When cubic BaCl2 [Fm-3m] (-0.75% uniaxial strain along [001]) is calculated with DFT (LDA), the mh* (harmonic average over directions) is 1.032 mₑ, the ΔE vs. the undeformed cell is 0.271 meV per atom and the uniaxial tensile stress (negative in compression) is -0.349 GPa. When Cd2SSe [P-4m2] (-3.6% biaxial strain in the (001) plane, other dimensions held) is calculated with DFT-PBE, the mh* (harmonic average over directions) is 0.219 mₑ, the ΔE vs. the undeformed cell is 26.82 meV per atom and the average of the two in-plane principal stresses (tension taken as positive) is -4.482 GPa. We ran SCAN on monoclinic HfSn3O8 [P2/m] and found that its mh* (harmonic average over directions) is 1.579 mₑ. When rhombohedral GaAlO3 [R3] ((0001) biaxial strain, ε = +1%) is calculated with PBE+D3, the mh* (harmonic average over directions) is 1.637 mₑ. We ran DFT-r2SCAN on orthorhombic TiGeSi2O8 [Imm2] and found that its mh* (harmonic average over directions) is 1.443 mₑ. We ran DFT-PBEsol on trigonal Mg3CdZn2O6 [P3m1] (pressurized to 2.5 GPa) and found that its mh* (harmonic average over directions) is 1.145 mₑ. When tetragonal BaAl2HfO6 [P4/mmm] (pressurized to 6 GPa) is calculated with mBJ, the mh* (harmonic average over directions) is 2.422 mₑ. We ran optB88-vdW on cubic Mg4ZrN4 [P-43m] ((001) biaxial strain, ε = +0.5%) and found that its mh* (harmonic average over directions) is 1.207 mₑ, its ΔE vs. the undeformed cell is 0.528 meV per atom and its average of the two in-plane principal stresses (tension taken as positive) is 1.232 GPa. We ran DFT (LDA) on orthorhombic W3MoS8 [Pmm2] and found that its mh* (harmonic average over directions) is 0.664 mₑ. When monoclinic Sc3InGa2N6 [C2/c] is calculated with WC (remark: doubtful), the mh* (harmonic average over directions) is 0.455 mₑ. We ran DFT-PBEsol on trigonal InScAlN3 [P3m1] (in the unit cell of InGaAlN3) and found that its mh* (harmonic average over directions) is 0.628 mₑ. We ran LAK on Lu2GaAlO6 [C2/m] and found that its mh* (harmonic average over directions) is 2.173 mₑ. We ran optB86b-vdW on TiPtS2Se2 [Pm] and found that its mh* (harmonic average over directions) is 0.658 mₑ. When In2SeS [P-3m1] is calculated with vdW-DF, the mh* (harmonic average over directions) is 0.195 mₑ. We ran DFT-PBE on rhombohedral InScZnO4 [R3m] and found that its mh* (harmonic average over directions) is 1.904 mₑ. We ran GLLB-SC on orthorhombic SnMgO2 [Aem2] (remark: doubtful) and found that its mh* (harmonic average over directions) is 1.461 mₑ. When triclinic Li2W2O7 [P-1] ((001) biaxial strain, ε = -2%) is calculated with DFT-PBEsol (remark: doubtful), the mh* (harmonic average over directions) is 4.212 mₑ. When trigonal K3NaS2O8 [P-3m1] (pressurized to 7.5 GPa) is calculated with GLLB-SC (remark: doubtful), the mh* (harmonic average over directions) is 4.400 mₑ. We ran DFT-PBE on monoclinic HfSnS3O [Cm] (under uniaxial strain of +1.2% in the [010] direction) and found that its mh* (harmonic average over directions) is 1.053 mₑ, its ΔE vs. the undeformed cell is 1.077 meV per atom and its uniaxial tensile stress (negative in compression) is 1.393 GPa. When Bi2InGaO6 [P-6m2] is calculated with rSCAN, the mh* (harmonic average over directions) is 1.309 mₑ. We ran DFT-PBE on pyrochlore La2Ti2O7 [Fd-3m] (+3% biaxial strain in the (001) plane, other dimensions held) and found that its mh* (harmonic average over directions) is 0.673 mₑ, its ΔE vs. the undeformed cell is 26.44 meV per atom and its average of the two in-plane principal stresses (tension taken as positive) is 10.45 GPa. We ran DFT-r2SCAN on tetragonal RbZnScN2 [P-4m2] (remark: doubtful) and found that its mh* (harmonic average over directions) is 1.554 mₑ. When double perovskite Ba2YNbO6 is calculated with PW91 (remark: doubtful), the mh* (harmonic average over directions) is 1.424 mₑ. When rhombohedral LaYAl2O6 [R32] is calculated with vdW-DF-cx (remark: doubtful), the mh* (harmonic average over directions) is 1.003 mₑ. When rhombohedral K5CuSb2 [R-3m] ((0001) biaxial strain, ε = +2.4%) is calculated with DFT (LDA) (remark: doubtful), the mh* (harmonic average over directions) is 0.987 mₑ. We ran DFT-PBE on monoclinic In2GeSiO7 [Cm] (remark: doubtful) and found that its mh* (harmonic average over directions) is 2.721 mₑ. We ran DFT (LDA) on monoclinic Pb7Bi4Se13 [C2/m] (under uniaxial strain of -0.5% in the [100] direction) and found that its mh* (harmonic average over directions) is 0.923 mₑ, its ΔE vs. the undeformed cell is 0.100 meV per atom and its uniaxial tensile stress (negative in compression) is -0.230 GPa. We ran DFT-PBE on tetragonal SrMgF4 [P4/mmm] and found that its mh* (harmonic average over directions) is 2.156 mₑ. When monoclinic HfO2 [P2_1/c] ((001) biaxial strain, ε = +1.5%) is calculated with DFT-PBEsol (remark: doubtful), the mh* (harmonic average over directions) is 2.463 mₑ. When rock-salt LiCl [Fm-3m] is calculated with DFT-PBE, the mh* (harmonic average over directions) is 1.181 mₑ. When rhombohedral LuAl3O6 [R3] ((11-20) biaxial strain, ε = +1.5%) is calculated with PBE+D3 (remark: doubtful), the mh* (harmonic average over directions) is 2.350 mₑ. We ran LAK on monoclinic In4Al4NP7 [Cm] and found that its mh* (harmonic average over directions) is 0.345 mₑ.